First-principles data

We ran transition-state theory on r2SCAN+rVV10 on the reaction [C5H7N2]* + Ru(tmm)(CO)3 → [C5H7N2]Ru(tmm)(CO)2* + CO (Ru(tmm)(CO)3 = tricarbonyl(trimethylenemethane)ruthenium) at a full inhibitor layer of 1,3-dimethylimidazol-2-ylidene (bound by IMe → C5H7N2* + ½ H2; 3.4 per nm²) on clean copper (111) surface (1.48 nm² slab cell, gas phase at 10 Pa) (remark: not checked against measurements; from a constrained structure, not a true saddle; the final products' energy is unknown; with estimated vibrations) and found that its log10(r$_{net}$ / s⁻¹) per site at 150 °C, competing reactions neglected is -44.0, its log10(r$_{net}$ / s⁻¹) per site at 250 °C, competing reactions neglected is -35.8 and its log10(r$_{net}$ / s⁻¹) per site at 350 °C, competing reactions neglected is -30.2.

When the reaction 2 C8H17S* → C16H34S* + S* at a full inhibitor layer of 1-octanethiol (bound by OctSH → C8H17S* + ½ H2; 5.6 per nm²) on clean TiN(100) (A = 1.78 nm² per cell) is calculated with transition-state theory on r2SCAN+rVV10 (remark: this method missed its lab check on layers' densities and losses; a higher saddle may lie on the way; other bonds change too; the product can fall back, so it assumes a further step that takes 1 s; the products may lie far above their lowest places; with estimated vibrations), the log10(r$_{net}$ / s⁻¹) per site at 150 °C, competing reactions neglected is -10.1, the log10(r$_{net}$ / s⁻¹) per site at 250 °C, competing reactions neglected is -7.9, the log10(r$_{net}$ / s⁻¹) per site at 350 °C, competing reactions neglected is -6.6 and the log10(r$_{net}$ / s⁻¹) per site at 450 °C, competing reactions neglected is -5.7.

When the reaction Mo(CO)6 → Mo(CO)6* (between the inhibitors) at a full inhibitor layer of C6H6 (bound by C6H6 → C6H5* + ½ H2; 2.6 per nm²) on clean molybdenum (110) surface (1.54 nm² slab cell, gas phase at 10 Pa) is calculated with transition-state theory on rev-vdW-DF2//r2SCAN+rVV10 (remark: not checked against measurements; from a constrained structure, not a true saddle; the inhibitors move aside, over an unknown barrier; the top is only an upper limit; the top may be a constrained point on the way into the layer; with estimated vibrations), the log10 of the rate constant from the adsorbed state in s⁻¹ at 250 °C is 2.5, the log10 of the reverse rate constant in s⁻¹ at 250 °C is -13.7 and the log10 of the reaction probability per surface collision at 250 °C is -10.7.

When methoxo(methyl)bis(methylcyclopentadienyl)hafnium adsorbed on a-HfO$_2$ with 6.7 F/nm² (A = 1.19 nm² per cell) is calculated with r2SCAN+rVV10 (remark: one patch of a glass that a learned potential made; the slab has a lower form), the closest O···Hf contact, O of the molecule to Hf of the surface is 2.28 Å, the largest Hf-O bond stretch on adsorption is 8 % and the Q$_{Bader}$(adsorbate) is 0.10 e.

When the reaction O-[C3H9Si]* + MoCl5 → O-MoCl4* + [C3H9Si]Cl at a full inhibitor layer of (dimethylamino)trimethylsilane (bound by SiMe3(NMe2) + H* → SiC3H9* + C2H7N; 2.8 per nm²) on wurtzite ZnO(0001) surface hydroxylated with 5.6 OH/nm² at bridging sites (A = 1.44 nm² per cell) is calculated with optB88-vdW//r2SCAN+rVV10 (remark: not checked against measurements; a surface atom is drawn up, over an unknown barrier; may be too low, as electrons probably enter the slab's coarsely sampled conduction band; other bonds change too; the polar slab has an unscreened field; the top may be a constrained point on the way into the layer), the apparent activation energy relative to the separated reactants is 1.00 eV.

We ran transition-state theory on HSE06-D3(BJ)//r2SCAN+rVV10 on the reaction O-[C6H11]* + MoCl5 → O-MoCl4* + [C6H11]Cl* at a full inhibitor layer of 3-hexyne (bound by hexyne + H* → C6H11*; 2.8 per nm²), less one molecule per cell, on native cobalt oxide, modelled as wurtzite CoO(0001) with 5.7 bridging OH/nm² (1.40 nm² slab cell, gas phase at 10 Pa) (remark: not checked against measurements; an unconfirmed saddle; its electronic state is in doubt; with estimated vibrations) and found that its log10 of the rate constant from the adsorbed state in s⁻¹ at 400 °C is -10.3.

When the reaction C2H5S2* → C2H5S* + S* at a full inhibitor layer of 1,2-ethanedithiol (bound by ethanedithiol → C2H5S2* + ½ H2; 3.4 per nm²) on clean tungsten (110) surface (A = 1.48 nm² per cell) is calculated with transition-state theory on rev-vdW-DF2//r2SCAN+rVV10 (remark: r2SCAN+rVV10 missed its lab check on layers' densities and losses; faster ways of decomposing weren't searched; the product can fall back, so it assumes a further step that takes 1 s; the products may lie far above their lowest places; with estimated vibrations), the log10(r$_{net}$ / s⁻¹) per site at 150 °C, competing reactions neglected is 9.1, the log10(r$_{net}$ / s⁻¹) per site at 250 °C, competing reactions neglected is 7.3, the log10(r$_{net}$ / s⁻¹) per site at 350 °C, competing reactions neglected is 6.1 and the log10(r$_{net}$ / s⁻¹) per site at 450 °C, competing reactions neglected is 5.2.

When tris(methylcyclopentadienyl)yttrium adsorbed on a full inhibitor layer of (dimethylamino)trimethylsilane (bound by SiMe3(NMe2) + H* → SiC3H9* + C2H7N; 2.8 per nm²) on amorphous SiO$_2$ surface bearing 4.1 OH groups per nm² (A = 1.45 nm² per cell) is calculated with r2SCAN+rVV10 (remark: one patch of a glass that a learned potential made; the slab has a lower form), the shortest yttrium–hydrogen distance, from the molecule to an inhibitor is 2.60 Å, the vertical position of the precursor's Y atom relative to the topmost non-hydrogen atom of the unperturbed layer, positive above is 2.0 Å and the Q$_{Bader}$(adsorbate) is 0.00 e.

When the reaction Ru(tmm)(CO)3 → C7H5O3Ru* + H* (by C-H scission; Ru(tmm)(CO)3 = tricarbonyl(trimethylenemethane)ruthenium) at a full inhibitor layer of 1,3-dimethylimidazol-2-ylidene (bound by IMe → C5H7N2* + ½ H2; 3.8 per nm²), less one molecule per cell, on bare Ru(0001) (1.57 nm² cell, gas at 10 Pa) is calculated with transition-state theory on r2SCAN+rVV10 (remark: not checked against measurements; the top may be a constrained point on the way into the layer; with estimated vibrations), the Arrhenius E$_a$ of the reaction from the adsorbed state at 250 °C is 0.49 eV, the log10 of the rate constant from the adsorbed state in s⁻¹ at 250 °C is 7.7, the log10 of the reverse rate constant in s⁻¹ at 250 °C is 5.1 and the log10 of the reaction probability per surface collision at 250 °C is -2.6.

When the reaction Ru(EtCp)(NC4H4) → C11H12NRu* + H* (by C-H scission; Ru(EtCp)(NC4H4) = (ethylcyclopentadienyl)(pyrrolyl)ruthenium) on bare Co(0001) (0.84 nm² cell, gas at 10 Pa) is calculated with transition-state theory on rev-vdW-DF2//r2SCAN+rVV10 (remark: this method missed its lab check on sticking probabilities; a higher saddle may lie on the way; assumes that the H is carried off; crowded by its periodic images; the adsorbed molecule has a nearly broken bond), the log10(r$_{net}$ / s⁻¹) per site at 150 °C, competing reactions neglected is -0.7, the log10(r$_{net}$ / s⁻¹) per site at 250 °C, competing reactions neglected is 1.9 and the log10(r$_{net}$ / s⁻¹) per site at 350 °C, competing reactions neglected is 3.6.

When the reaction Cl* + PH2(tBu) → H* + PH(tBu)Cl (PH2(tBu) = (tert-butyl)phosphine) on Cl-terminated Si$_{0.5}$Ge$_{0.5}$(100)-(2×1) (one Cl per dimer atom) (A = 1.22 nm² per cell) is calculated with HSE06-D3(BJ)//r2SCAN+rVV10 (remark: not checked against measurements; one random arrangement of the alloy), the reaction energy with the products still adsorbed, referenced to the separated reactants is -0.04 eV, the overall energy change of reaction from isolated reactants to isolated products is 0.47 eV and the desorption energy of the gaseous by-product is 0.51 eV.

When the reaction [C2H6N]* + Ru(tmm)(CO)3 → [C2H6N]Ru(tmm)(CO)2* + CO (Ru(tmm)(CO)3 = tricarbonyl(trimethylenemethane)ruthenium) at a full inhibitor layer of bis(dimethylamino)dimethylsilane (bound by SiMe2(NMe2)2 → SiC4H12N* + C2H6N*; 1.3 per nm²) on pristine C54-TiSi$_2$(001) (1.57 nm² slab cell, gas phase at 10 Pa) is calculated with transition-state theory on r2SCAN+rVV10 (remark: not checked against measurements; a higher saddle may lie on the way; from a constrained structure, not a true saddle; the constraint may raise the top; the slab has a lower form; the true top may be higher; with estimated vibrations), the Arrhenius E$_a$ of the reaction from the adsorbed state at 250 °C is 4.14 eV and the log10 of the rate constant from the adsorbed state in s⁻¹ at 250 °C is -26.8.

When the reaction Mo(CO)6 → MoC6O6(NH2)* (in which the surface's Si-N bond parts, with what it took from the surface in brackets) on Si(100)-(2×1) surface with one NH$_2$ and one H per dimer and all NH$_2$ groups aligned on one side of the row (A = 1.18 nm² per cell) is calculated with optB88-vdW//r2SCAN+rVV10 (remark: not checked against measurements), the E(adsorbed products) − E(separated reactants), with the surface annealed is -0.27 eV.

We ran optB88-vdW//r2SCAN+rVV10 on the reaction O-H* + SiHCl3 → O-SiHCl2* + HCl on amorphous Al$_2$O$_3$ surface bearing 7.2 OH groups per nm² (A = 1.11 nm² per cell) (remark: not checked against measurements; one patch of a glass that a learned potential made; other bonds change too; the slab has a lower form) and found that its reaction energy with the products still adsorbed, referenced to the separated reactants is -1.48 eV.